Computed values

Task: estimate the r2SCAN result for the (11-20) surface of CaPtGa (P-6m2) (6.4 Å film).
Answer: mean distance to the nearest neighbour 2.627 Å, distance between the film's outermost nuclei 4.303 Å and shortest distance between two atoms 2.384 Å

Task: estimate the HSE06 result for the (100) surface of Pb3O4 (Pbam) (17.0 Å film).
Answer: mean distance to the nearest neighbour 2.200 Å, distance between the film's outermost nuclei 16.19 Å and shortest distance between two atoms 2.114 Å

Q: What does r2SCAN give for the (100) surface of MgZnO2 (Pna21) (8.5 Å film)?
A: The mean distance to the nearest neighbour is 1.906 Å, the distance between the film's outermost nuclei is 6.542 Å and the shortest distance between two atoms is 1.854 Å.

Task: estimate the HSE06 result for the (010) face of Cd2HgSeTe2 (Cm) (9.0 Å thin film).
Answer: mean distance to the nearest neighbour 2.680 Å, distance between the film's outermost nuclei 7.423 Å and shortest distance between two atoms 2.594 Å

Task: estimate the r2SCAN result for the (100) face of LaAgO (P4/nmm) (12.0 Å thin film).
Answer: mean distance to the nearest neighbour 2.453 Å, distance between the film's outermost nuclei 10.34 Å and shortest distance between two atoms 2.257 Å

Q: What does HSE06 give for the (010) face of Sr2FeNbO6 (P21/c) (5.6 Å thin film) (remark: not the ground state)?
A: The mean distance to the nearest neighbour is 1.978 Å, the distance between the film's outermost nuclei is 4.738 Å and the shortest distance between two atoms is 1.800 Å.

Task: estimate the r2SCAN result for the (10-11) surface of TiCo6Si6 (P6/mmm) (7.3 Å film) (remark: doubtful).
Answer: mean distance to the nearest neighbour 2.306 Å, distance between the film's outermost nuclei 5.986 Å and shortest distance between two atoms 2.223 Å

Q: What does PBEsol give for the (100) face of Mg2YGa4 (C2/c) (8.1 Å thin film)?
A: The mean distance to the nearest neighbour is 2.691 Å, the distance between the film's outermost nuclei is 6.003 Å and the shortest distance between two atoms is 2.494 Å.

Task: estimate the HSE06 result for the (100) face of CdZn4Se4Te (Imm2) (8.2 Å thin film).
Answer: mean distance to the nearest neighbour 2.461 Å, distance between the film's outermost nuclei 7.142 Å and shortest distance between two atoms 2.407 Å

Task: estimate the PBEsol result for a slab cut parallel to the (001) plane of GeTe2 (approximately 12 Å thick, with S on the outermost Te sites).
Answer: mean distance to the nearest neighbour 2.476 Å, height between the outermost atoms 9.095 Å and distance from a replaced site to the nearest atom of the rest of the film 2.257 Å

Task: estimate the r2SCAN+D3(BJ) result for a 2D sheet of In6TeS3Se2 (Cm) (1L).
Answer: mean distance to the nearest neighbour 2.582 Å, height between the outermost atoms 5.666 Å, lattice constant a 3.997 Å and lattice constant b 20.65 Å

Q: What does r2SCAN give for the (10-10) face of ScTi2Zn6 (P6/mmm) (19.1 Å thin film)?
A: The mean distance to the nearest neighbour is 2.584 Å, the distance between the film's outermost nuclei is 17.36 Å and the shortest distance between two atoms is 2.403 Å.

Q: What does r2SCAN give for the (11-20) face of HfTaB4 (P6/mmm) (6.2 Å thin film)?
A: The mean distance to the nearest neighbour is 1.995 Å, the distance between the film's outermost nuclei is 4.829 Å and the shortest distance between two atoms is 1.766 Å.

Task: estimate the r2SCAN result for the (10-10) face of Hf3Rh2PdAl3 (P-62m) (6.2 Å thin film).
Answer: mean distance to the nearest neighbour 2.613 Å, distance between the film's outermost nuclei 4.667 Å and shortest distance between two atoms 2.535 Å

Task: estimate the r2SCAN result for the (001) surface of TiSnS4 (P21/c) (9.1 Å film).
Answer: mean distance to the nearest neighbour 2.336 Å, distance between the film's outermost nuclei 9.238 Å and shortest distance between two atoms 2.059 Å

Task: estimate the r2SCAN result for the (110) face of Ce2Si7 (Cmmm) (11.4 Å thin film).
Answer: mean distance to the nearest neighbour 2.600 Å, distance between the film's outermost nuclei 10.76 Å and shortest distance between two atoms 2.395 Å

Q: What does HSE06 give for the (100) face of orthorhombic perovskite ScAlO3 (10.4 Å thin film)?
A: The mean distance to the nearest neighbour is 1.889 Å, the distance between the film's outermost nuclei is 9.493 Å and the shortest distance between two atoms is 1.792 Å.

Q: What does r2SCAN give for the (010) face of Bi4S5Se (C2/m) (4.0 Å thin film)?
A: The mean distance to the nearest neighbour is 2.556 Å, the distance between the film's outermost nuclei is 3.168 Å and the shortest distance between two atoms is 2.517 Å.

Task: estimate the HSE06 result for the (001) face of NaSO4 (P-1) (5.8 Å thin film).
Answer: mean distance to the nearest neighbour 1.590 Å, distance between the film's outermost nuclei 4.629 Å and shortest distance between two atoms 1.435 Å

Task: estimate the r2SCAN result for the (010) surface of NiAuZn3 (P21/m) (5.5 Å film).
Answer: mean distance to the nearest neighbour 2.530 Å, distance between the film's outermost nuclei 3.731 Å and shortest distance between two atoms 2.440 Å

Task: estimate the r2SCAN result for the (101) face of YCu4Al2 (I4/mmm) (7.9 Å thin film).
Answer: mean distance to the nearest neighbour 2.492 Å, distance between the film's outermost nuclei 6.190 Å and shortest distance between two atoms 2.362 Å

Task: estimate the r2SCAN result for the (11-20) face of HfTi2C2 (R-3m) (7.9 Å thin film).
Answer: mean distance to the nearest neighbour 2.069 Å, distance between the film's outermost nuclei 6.204 Å and shortest distance between two atoms 1.969 Å

Task: estimate the r2SCAN result for the (010) face of CN (Pnnm) (7.9 Å thin film).
Answer: mean distance to the nearest neighbour 1.405 Å, distance between the film's outermost nuclei 6.092 Å and shortest distance between two atoms 1.376 Å

Task: estimate the r2SCAN result for the (10-10) face of MgScPd4Ga2 (R-3m) (6.4 Å thin film).
Answer: mean distance to the nearest neighbour 2.584 Å, distance between the film's outermost nuclei 5.137 Å and shortest distance between two atoms 2.485 Å